First-principles data

With r²SCAN, we obtain for PtKB (Cmce, no. 64) a volume of 21.7 Å³ per atom.
With phonons alone in r2SCAN, at 300 K, we obtain for Sn2RhBaSb (I4mm, no. 107) a mean free path of electrons at 300 K in r2SCAN of 10.2 nm.